DFT results

Q: What does r2SCAN give for a single copper impurity atom in Zr6C5 (zirconium carbide) (#12)?
A: The dilute heat of solution of Cu is 1.77 eV, the enthalpy of dissolution per Cu atom at saturation is 1.94 eV, the misfit volume of Cu is 9.4 Å^3 and the solution enthalpy difference (at saturation minus from the element) is 0.16 eV.

Task: estimate the derived from HSE06, and from the study of self-trapping (r²SCAN, with the carrier's self-interaction removed) result for CdHPO3 (#148).
Answer: computed band gap minus the self-trapped hole level depth 3.15 eV